Simulation summary

optPBE-vdW predicts that Ba<sub>2</sub>Zn<sub>7</sub>Ga in P-4m2 has an electronic density of states near the Fermi level (within about 0.2 eV) of 0.689 states/eV per atom.
r2SCAN meta-GGA predicts that Y<sub>3</sub>Pd<sub>3</sub>Al<sub>2</sub>Cd in Amm2 has an electronic density of states near the Fermi level (within about 0.2 eV) of 0.622 states/eV per atom.